Calculated properties

At the r2SCAN level, Al$_2$Cu$_2$Ga in #59 shows a Bader volume averaged over Cu sites of 19.5 Å3, a Bader volume averaged over Ga sites of 16.0 Å3 and a Bader volume averaged over Al sites of 8.9 Å3.